Simulation summary

compound, space group, case, functional, remark, result
beta-MoGe2, I4/mmm, "Cd substituting for Ge, 1 in 18", r2SCAN+SOC, -, density of states within about 0.4 eV of the Fermi level 0.311 states/eV per atom
Sc3Ni4Ge2Si2, Immm, "neutral Ge-on-Si antisite, 33-atom cell", HSE12, -, density of states within about 0.4 eV of the Fermi level 0.252 states/eV per atom
Nb5Si4, P63/mcm, "Ge substituting for Si (8-fold site), 1 in 16", PBEsol, -, density of states within about 0.4 eV of the Fermi level 0.544 states/eV per atom
Al6 Co5, "C2/m, no. 12", "Fe at the Co position (FeCo) (14-fold site), substituted fraction x = 1/15", HSE06, -, density of states within about 0.4 eV of the Fermi level 0.247 states/eV per atom
Zr2Ta2MoC5, C2/m, "neutral C vacancy (next to 6 Ta), 30-atom cell", r2SCAN, -, density of states within about 0.4 eV of the Fermi level 0.286 states/eV per atom
Sc8InS4, I4/m, "neutral S vacancy, 26-atom cell", r2SCAN, -, density of states within about 0.4 eV of the Fermi level 0.714 states/eV per atom
Al1 Cu3 Ti4, "P4mm, no. 99", "Hf at the Ti position (HfTi) (site 2 of 4), substituted fraction x = 1/16", mBEEF, -, density of states within about 0.4 eV of the Fermi level 0.520 states/eV per atom
Rh1 V7, "Im-3m, no. 229", "Au at the Rh position (Au_Rh), substituted fraction x = 1/4", HSE06, -, density of states within about 0.4 eV of the Fermi level 0.864 states/eV per atom
tin monotelluride (SnTe), "Pnma, no. 62", -, LDA, -, density of states within about 0.4 eV of the Fermi level 0.098 states/eV per atom
F6 Fe1 Nb1, "Fm-3m, no. 225", "neutral Fe-on-Nb antisite defect (FeNb), 32 atoms/cell", MS-B86bl, -, density of states within about 0.4 eV of the Fermi level 0.453 states/eV per atom; spin polarisation near the Fermi level -99.53 %; net spin moment of the cell 19 μB; largest spin moment on one atom 4.122 μB
Cu6 Ga6 Y1, "C2/m, no. 12", -, HISS, -, density of states within about 0.4 eV of the Fermi level 0.191 states/eV per atom
Ca1 La1 Rh2, "P4/mmm, no. 123", -, r2SCAN+SOC, -, density of states within about 0.4 eV of the Fermi level 0.411 states/eV per atom
Nb2 Pd1, "P4/nmm, no. 129", -, r2SCAN+SOC, -, density of states within about 0.4 eV of the Fermi level 0.791 states/eV per atom
Ti4Nb4Rh, I4/mmm, "neutral Nb-on-Ti antisite, 27-atom cell", HSE06, -, density of states within about 0.4 eV of the Fermi level 1.038 states/eV per atom
Ge6 Ni7 Ti4, "Im-3m, no. 229", "Mn at the Ni position (MnNi) (6-fold site), substituted fraction x = 1/14", PBEsol, -, density of states within about 0.4 eV of the Fermi level 0.805 states/eV per atom
Mo3 Se8 V1, "P-6m2, no. 187", "neutral Se-site vacancy (v_Se) (site 4 of 4), 36 atoms/cell", r2SCAN+rVV10, "doubtful: the average over energy may be far from the value at the Fermi level itself, and can even change the other way", density of states within about 0.4 eV of the Fermi level 0.152 states/eV per atom; spin polarisation near the Fermi level -16.02 %
Cr9 Ta4, "R-3m, no. 166", "neutral C interstitial (C_i), 52 atoms/cell", r2SCAN, -, density of states within about 0.4 eV of the Fermi level 0.800 states/eV per atom
Ba2 Fe3 La1 O9, "P-3m1, no. 164", "neutral Ba-site vacancy (VBa), 45 atoms/cell", HSE06, -, density of states within about 0.4 eV of the Fermi level 0.096 states/eV per atom; spin polarisation near the Fermi level 99.15 %; net spin moment of the cell 37 μB; largest spin moment on one atom 3.818 μB
NiSi, Pmmn, "Sn substituting for Si, 1 in 16", HSE03, "doubtful: the cells may differ in a second way, such as a distortion that only some of them made, so their differences needn't come from the stated change", density of states within about 0.4 eV of the Fermi level 0.242 states/eV per atom
Ti4 Zn1, "I4/mmm, no. 139", "neutral Ti-site vacancy (VTi) (next to 8 Ti and 4 Zn), 25 atoms/cell", HSE06, -, density of states within about 0.4 eV of the Fermi level 0.686 states/eV per atom
antiperovskite Sc3InN, Pm-3m, "Pd substituting for In, 25% Pd", AM05, -, density of states within about 0.4 eV of the Fermi level 0.571 states/eV per atom
Al3 Ru2, "I4/mmm, no. 139", "Pb at the Ru position (PbRu), substituted fraction x = 1/18", r2SCAN, -, density of states within about 0.4 eV of the Fermi level 0.224 states/eV per atom
Ir1 Sn2, "Fm-3m, no. 225", "Mn at the Sn position (MnSn), substituted fraction x = 1/16", r2SCAN, -, density of states within about 0.4 eV of the Fermi level 0.444 states/eV per atom; spin polarisation near the Fermi level 4.75 %; net spin moment of the cell 3.766 μB; largest spin moment on one atom 4.198 μB
Ni5 Ta1, "F-43m, no. 216", "Cu at the Ni position (CuNi) (16-fold site), substituted fraction x = 1/20", vdW-DF-cx, -, density of states within about 0.4 eV of the Fermi level 0.802 states/eV per atom
NbWS4, P1, "neutral H interstitial, 36-atom cell", r2SCAN, -, density of states within about 0.4 eV of the Fermi level 0.359 states/eV per atom
Al1 Ba1 Ga2 Zn1, "I-4m2, no. 119", "neutral Al self-interstitial (Al_i), 25 atoms/cell", PBEsol, -, density of states within about 0.4 eV of the Fermi level 0.292 states/eV per atom
L12 Pt3Ag, Pm-3m, "Re substituting for Pt, 1 in 24", HSEsol, -, density of states within about 0.4 eV of the Fermi level 0.611 states/eV per atom
Au1 Cu1 Pd1 Sc1, "I-4m2, no. 119", -, PBEsol, -, density of states within about 0.4 eV of the Fermi level 0.361 states/eV per atom
La3Rh7Au2, C2/m, "neutral Rh vacancy (7-fold site), 36-atom cell", PBEsol, -, density of states within about 0.4 eV of the Fermi level 0.749 states/eV per atom
Ru4 Sc1 V3, "P4/mmm, no. 123", "Mn at the vanadium position (Mn_V) (site 2 of 3), substituted fraction x = 1/12", PBEsol, -, density of states within about 0.4 eV of the Fermi level 1.030 states/eV per atom; spin polarisation near the Fermi level 3.53 %; net spin moment of the cell 4.855 μB; largest spin moment on one atom 3.619 μB
N4 Y3 Zr2, "P-3m1, no. 164", -, r2SCAN-L, -, density of states within about 0.4 eV of the Fermi level 0.403 states/eV per atom
Ag1 Hf1 Pd6, "P4/mmm, no. 123", "Au at the Ag position (AuAg), substituted fraction x = 1/4", HSE12s, -, density of states within about 0.4 eV of the Fermi level 0.466 states/eV per atom